DFT results

ordered Hf2.5Ti2.5Ge3 (#38), neutral O_i center, 32 atoms/cell
functional: TASK
density of states within about 0.4 eV of the Fermi level: 0.475 states/eV per atom

V (Im-3m), Co substituting for V, 3.12% Co
functional: DFT (PBEsol)
density of states within about 0.4 eV of the Fermi level: 1.513 states/eV per atom

1T'-TaTe2 (C2/m), La substituting for Ta (site 1 of 2), 1 in 9
functional: r2SCAN+D3(BJ)
density of states within about 0.4 eV of the Fermi level: 0.482 states/eV per atom

Sr2FeAlO6 (#123)
functional: HSE06 hybrid DFT
remark: doubtful
density of states within about 0.4 eV of the Fermi level: 0.158 states/eV per atom
spin polarisation near the Fermi level: -51.38 %

WCrO4 (#65), Bi_W center, 1-in-4 replacement
functional: r2SCAN+rVV10
remark: not the ground state
density of states within about 0.4 eV of the Fermi level: 0.079 states/eV per atom
spin polarisation near the Fermi level: 83.07 %
net spin moment of the cell: 13 μB
largest spin moment on one atom: 2.528 μB

Hf4PtSe6Te4 (#156), neutral V_Hf center (site 4 of 4), 45 atoms/cell
functional: HSE06+D3(BJ)
density of states within about 0.4 eV of the Fermi level: 0.094 states/eV per atom

Y2ZnAl (#225), Mg_Zn center, 1-in-8 replacement
functional: HSE06 hybrid DFT
density of states within about 0.4 eV of the Fermi level: 0.474 states/eV per atom

CoPt4Ni3 (C2/m), neutral Ni-on-Pt antisite (next to 6 Ni and 6 Pt), 24-atom cell
functional: HSE06 hybrid DFT
density of states within about 0.4 eV of the Fermi level: 0.302 states/eV per atom
spin polarisation near the Fermi level: -12.21 %
net spin moment of the cell: 18.4 μB
largest spin moment on one atom: 2.238 μB

In7Sn5 (#25), Al_Sn center (next to 6 In and 6 Sn), 20% Al-doped
functional: PBEsol+D3(BJ)
remark: doubtful
density of states within about 0.4 eV of the Fermi level: 0.429 states/eV per atom

HfTi2Ni2Si3 (Pm), Cu substituting for Ni (5-fold site), 1 in 8
functional: r2SCAN-L
density of states within about 0.4 eV of the Fermi level: 0.810 states/eV per atom

YCoRuGe2 (#119)
functional: DFT (PBEsol)
density of states within about 0.4 eV of the Fermi level: 0.511 states/eV per atom

RuCoNi2Al4 (#123), neutral V_Al center, 32 atoms/cell
functional: r2SCAN+rVV10
density of states within about 0.4 eV of the Fermi level: 0.306 states/eV per atom
spin polarisation near the Fermi level: 17.79 %
net spin moment of the cell: 3.108 μB
largest spin moment on one atom: 0.951 μB

CoAlSi (#216), neutral Co_Al center, 24 atoms/cell
functional: DFT (PBEsol)
density of states within about 0.4 eV of the Fermi level: 0.598 states/eV per atom

LaCu4Ga6 (#187), Pb_Ga center (12-fold site), 1-in-18 replacement
functional: DFT (PBEsol)
density of states within about 0.4 eV of the Fermi level: 0.332 states/eV per atom

In2Ga2PSb3 (#166), neutral Ga_Sb center (next to 6 Ga), 32 atoms/cell
functional: vdW-DF2
density of states within about 0.4 eV of the Fermi level: 0.479 states/eV per atom

CsV5Se8 (C2/m), I substituting for Se (site 4 of 4), 1 in 24
functional: DFT (PBEsol)
remark: doubtful
density of states within about 0.4 eV of the Fermi level: 0.638 states/eV per atom
spin polarisation near the Fermi level: 41.83 %
net spin moment of the cell: 12.99 μB
largest spin moment on one atom: 1.786 μB

BaPd5 (#191), Zn_Pd center (8-fold site), 1-in-30 replacement
functional: HSE12
density of states within about 0.4 eV of the Fermi level: 0.499 states/eV per atom

RuRh2Pt6 (#12), neutral V_Ru center, 36 atoms/cell
functional: r2SCAN meta-GGA
density of states within about 0.4 eV of the Fermi level: 1.386 states/eV per atom

LaPdSn (#157), neutral V_Pd center (next to 3 La and 6 Sn), 27 atoms/cell
functional: HSE12s
density of states within about 0.4 eV of the Fermi level: 0.375 states/eV per atom

HfRuNiSi2 (#119)
functional: BEEF-vdW
density of states within about 0.4 eV of the Fermi level: 0.476 states/eV per atom

Mn3Cu4Ge2 (#189)
functional: BEEF-vdW
density of states within about 0.4 eV of the Fermi level: 0.556 states/eV per atom
spin polarisation near the Fermi level: -28.27 %
largest spin moment on one atom: 3.044 μB

MgSc4RuGa2 (R-3m)
functional: HISS
density of states within about 0.4 eV of the Fermi level: 0.332 states/eV per atom

Nb5S4 (#87), P_S center, 1-in-12 replacement
functional: r2SCAN+SOC
density of states within about 0.4 eV of the Fermi level: 0.467 states/eV per atom

Hf2Ti7MnNb2N12 (Imma), far pair
functional: r2SCAN+rVV10
density of states within about 0.4 eV of the Fermi level: 0.381 states/eV per atom
spin polarisation near the Fermi level: -1.63 %
net spin moment of the cell: 8.404 μB
largest spin moment on one atom: 3.935 μB

Ta4AuSiC2 (#187), Cu_Au center, 1-in-4 replacement
functional: r2SCAN+SOC
density of states within about 0.4 eV of the Fermi level: 0.407 states/eV per atom

IrIn2O6 (#58), neutral V_In center, 36 atoms/cell
functional: DFT (PBEsol)
density of states within about 0.4 eV of the Fermi level: 0.527 states/eV per atom

Hf5C3Sn2 (#12), N_C center (site 2 of 2), 1-in-9 replacement
functional: HSE06 hybrid DFT
density of states within about 0.4 eV of the Fermi level: 0.254 states/eV per atom

Ta2V2Cr3W5Mo4 (#121)
functional: r2SCAN meta-GGA
density of states within about 0.4 eV of the Fermi level: 0.501 states/eV per atom
energy of mixing from TaVW4Mo2 and TaVCr4Mo2 in the P-4m2 structure: 43.00 meV/atom

Sn3Ge7Si2 (#156), neutral Ge_Sn center (next to 1 Si and 3 Sn), 36 atoms/cell
functional: DFT (PBEsol)
remark: doubtful
density of states within about 0.4 eV of the Fermi level: 0.165 states/eV per atom

Mn6Ge2P (#189)
functional: HSE06 hybrid DFT
density of states within about 0.4 eV of the Fermi level: 0.373 states/eV per atom
spin polarisation near the Fermi level: -14.26 %
largest spin moment on one atom: 3.693 μB

MgScS2 (#166)
functional: HSE06 hybrid DFT
density of states within about 0.4 eV of the Fermi level: 0.342 states/eV per atom

Ge2Si5C5Sn2 (#160), Pb_Ge center (site 2 of 2), 1-in-6 replacement
functional: optPBE-vdW
density of states within about 0.4 eV of the Fermi level: 0.157 states/eV per atom